DFT results

crystal, method, remark, result
monolayer WTeS stacked on monolayer MoSeS, r²SCAN+rVV10 with HSE06 band edges, this method failed a lab check: barrier for holes, valence band offset of MoSeS with respect to WTeS -0.255 eV
monolayer WS2 stacked on monolayer Mo0.75W0.25Se2, r²SCAN+rVV10 with HSE06 band edges, this method failed a lab check: barrier for holes, valence band offset of Mo0.75W0.25Se2 with respect to WS2 0.311 eV
monolayer SnSe2 stacked on monolayer MgAl2S4, r²SCAN+rVV10 with HSE06 band edges, this method failed a lab check: barrier for holes, valence band offset of MgAl2S4 with respect to SnSe2 0.559 eV
PtSeTe on WSe2, r²SCAN+rVV10 with HSE06 band edges, this method failed a lab check: barrier for holes, valence band offset of WSe2 with respect to PtSeTe -0.392 eV
monolayer MgAl2S4 stacked on monolayer PtO2, r²SCAN+rVV10 with HSE06 band edges, this method failed a lab check: barrier for holes, valence band offset of PtO2 with respect to MgAl2S4 -2.29 eV
monolayer SnS2 stacked on monolayer phosphorene, r²SCAN+rVV10 with HSE06 band edges, "unreliable, as it has next to no gap; this method failed a lab check: barrier for holes", valence band offset of phosphorene with respect to SnS2 1.84 eV
monolayer PtSe2 stacked on monolayer ZrS2, r²SCAN+rVV10 with HSE06 band edges, this method failed a lab check: barrier for holes, valence band offset of ZrS2 with respect to PtSe2 -1.06 eV
monolayer BiOI stacked on monolayer TeO2, r²SCAN+rVV10 with HSE06 band edges, this method failed a lab check: barrier for holes, valence band offset of TeO2 with respect to BiOI 0.192 eV
PtSTe on Mo0.25W0.75S2, r²SCAN+rVV10 with HSE06 band edges, this method failed a lab check: barrier for holes, valence band offset of Mo0.25W0.75S2 with respect to PtSTe -0.924 eV
WS2 on HfS2, r²SCAN+rVV10 with HSE06 band edges, this method failed a lab check: barrier for holes, valence band offset of HfS2 with respect to WS2 -1.02 eV
PtTeSe on ZrS2, r²SCAN+rVV10 with HSE06 band edges, this method failed a lab check: barrier for holes, valence band offset of ZrS2 with respect to PtTeSe -1.26 eV
monolayer In2Se3-tet stacked on monolayer TeO2, r²SCAN+rVV10 with HSE06 band edges, this method failed a lab check: barrier for holes, valence band offset of TeO2 with respect to In2Se3-tet -1.12 eV
monolayer MoTeS stacked on monolayer MoTe2, r²SCAN+rVV10 with HSE06 band edges, this method failed a lab check: barrier for holes, valence band offset of MoTe2 with respect to MoTeS 1.01 eV
SiH on InSe, r²SCAN+rVV10 with HSE06 band edges, this method failed a lab check: barrier for holes, valence band offset of InSe with respect to SiH -0.926 eV
BiI3 on Sb2Te3, r²SCAN+rVV10 with HSE06 band edges, this method failed a lab check: barrier for holes, valence band offset of Sb2Te3 with respect to BiI3 1.62 eV
SiH on MoTeS, r²SCAN+rVV10 with HSE06 band edges, this method failed a lab check: barrier for holes, valence band offset of MoTeS with respect to SiH -0.693 eV
SnS2 on MgAl2S4, r²SCAN+rVV10 with HSE06 band edges, this method failed a lab check: barrier for holes, valence band offset of MgAl2S4 with respect to SnS2 1.44 eV
monolayer WSSe stacked on monolayer PtSTe, r²SCAN+rVV10 with HSE06 band edges, this method failed a lab check: barrier for holes, valence band offset of PtSTe with respect to WSSe 0.256 eV
monolayer Bi2Te2S stacked on monolayer Sb2Te3, r²SCAN+rVV10 with HSE06 band edges, this method failed a lab check: barrier for holes, valence band offset of Sb2Te3 with respect to Bi2Te2S 0.465 eV
PbI2 on Sb2Te3, r²SCAN+rVV10 with HSE06 band edges, this method failed a lab check: barrier for holes, valence band offset of Sb2Te3 with respect to PbI2 1.64 eV
monolayer ZrNBr stacked on monolayer GaSe, r²SCAN+rVV10 with HSE06 band edges, this method failed a lab check: barrier for holes, valence band offset of GaSe with respect to ZrNBr 0.661 eV
monolayer WTeS stacked on monolayer WTe2, r²SCAN+rVV10 with HSE06 band edges, this method failed a lab check: barrier for holes, valence band offset of WTe2 with respect to WTeS 1.22 eV
monolayer SiH stacked on monolayer SnS2, r²SCAN+rVV10 with HSE06 band edges, "unreliable, as it has next to no gap; this method failed a lab check: barrier for holes", valence band offset of SnS2 with respect to SiH -1.83 eV
monolayer TeO2 stacked on monolayer GeS, r²SCAN+rVV10 with HSE06 band edges, this method failed a lab check: barrier for holes, valence band offset of GeS with respect to TeO2 1.14 eV
PtTe2 on PtS2, r²SCAN+rVV10 with HSE06 band edges, this method failed a lab check: barrier for holes, valence band offset of PtS2 with respect to PtTe2 -2.16 eV
monolayer MoSSe stacked on monolayer ZrS2, r²SCAN+rVV10 with HSE06 band edges, this method failed a lab check: barrier for holes, valence band offset of ZrS2 with respect to MoSSe -1.37 eV
PtTeS on PdS2, r²SCAN+rVV10 with HSE06 band edges, this method failed a lab check: barrier for holes, valence band offset of PdS2 with respect to PtTeS 0.0760 eV
SnS2 on In2Se3-tet, r²SCAN+rVV10 with HSE06 band edges, this method failed a lab check: barrier for holes, valence band offset of In2Se3-tet with respect to SnS2 1.86 eV
monolayer WSTe stacked on monolayer HfS2, r²SCAN+rVV10 with HSE06 band edges, "unreliable, as it has next to no gap; this method failed a lab check: barrier for holes", valence band offset of HfS2 with respect to WSTe -1.69 eV
monolayer Mo0.5W0.5S2 stacked on monolayer WSeS, r²SCAN+rVV10 with HSE06 band edges, this method failed a lab check: barrier for holes, valence band offset of WSeS with respect to Mo0.5W0.5S2 0.143 eV
monolayer PdS2 stacked on monolayer MoTeS, r²SCAN+rVV10 with HSE06 band edges, this method failed a lab check: barrier for holes, valence band offset of MoTeS with respect to PdS2 0.0242 eV
monolayer phosphorene stacked on monolayer MoTeS, r²SCAN+rVV10 with HSE06 band edges, this method failed a lab check: barrier for holes, valence band offset of MoTeS with respect to phosphorene -0.807 eV